DFT results

- SiC [Cmmm], -0.8% biaxial strain in the (001) plane: r²SCAN+D3(BJ) lattice constant a 3.760 angstrom, lattice parameter b 9.549 angstrom, unit-cell edge length c 3.147 angstrom, density 2.357 g/cm³, average nearest-neighbor distance ⟨d_NN⟩ 1.617 angstrom, shortest C–neighbor distance in the first coordination shell 1.367 angstrom [measured: unstrained SiC (α, P63mc): density 3.15 g/cm³ (single crystal, whisker)]
- GeSi2 [P-3m1, No. 164], ε_biax = -1.5% in the (0001) plane: r²SCAN lattice constant a 3.838 angstrom, unit-cell edge length c 9.588 angstrom, density 3.498 g/cm³, average nearest-neighbor distance ⟨d_NN⟩ 2.352 angstrom, shortest Ge–neighbor distance in the first coordination shell 2.367 angstrom, largest Ge–ligand distance in the first coordination shell 2.401 angstrom
- PdGe [P213, No. 198]: r²SCAN lattice constant a 5.009 angstrom, density 9.464 g/cm³, average nearest-neighbor distance ⟨d_NN⟩ 2.642 angstrom, shortest Pd–neighbor distance in the first coordination shell 2.642 angstrom, largest Pd–ligand distance in the first coordination shell 3.100 angstrom
- TiIrGe [P-6m2, No. 187], -0.75% uniaxial strain parallel to [0001]: r²SCAN lattice constant a 4.258 angstrom, unit-cell edge length c 2.844 angstrom, density 11.63 g/cm³, average nearest-neighbor distance ⟨d_NN⟩ 2.585 angstrom, shortest Ti–neighbor distance in the first coordination shell 2.840 angstrom, largest Ti–ligand distance in the first coordination shell 2.844 angstrom
- SnHfSSe3 [Cm, No. 8]: r²SCAN+D3(BJ) lattice constant a 6.489 angstrom, lattice parameter b 3.748 angstrom, unit-cell edge length c 12.29 angstrom, density 6.294 g/cm³, average nearest-neighbor distance ⟨d_NN⟩ 2.647 angstrom, mean Hf–neighbor distance (6 nearest neighbors) 2.667 angstrom
- NbRh5 [Cmmm, No. 65]: r²SCAN lattice constant a 3.849 angstrom, lattice parameter b 11.50 angstrom, unit-cell edge length c 3.864 angstrom, density 11.79 g/cm³, average nearest-neighbor distance ⟨d_NN⟩ 2.688 angstrom, shortest Nb–neighbor distance in the first coordination shell 2.685 angstrom
- TaMn4Ru [F-43m, No. 216], ε_biax = -1% in the (111) plane: r²SCAN lattice constant a 6.605 angstrom, density 11.57 g/cm³, average nearest-neighbor distance ⟨d_NN⟩ 2.444 angstrom, shortest Mn–neighbor distance in the first coordination shell 2.293 angstrom, largest Mn–ligand distance in the first coordination shell 2.364 angstrom, lattice strain perpendicular to the (111) planes 0.862 %
- SiSTe [P21/c, No. 14]: r²SCAN+D3(BJ) lattice constant a 7.460 angstrom, lattice parameter b 7.687 angstrom, unit-cell edge length c 6.668 angstrom, density 3.565 g/cm³, average nearest-neighbor distance ⟨d_NN⟩ 2.262 angstrom, β angle of the conventional unit cell 113.8 deg